{"compound": "C", "system": "free-standing 2D crystal, two layers, parallel, C over C", "method": "HSE06", "remark": "doubtful: it includes the strain energy of another functional's geometry", "binding energy of the two layers [J/m²]": -0.049}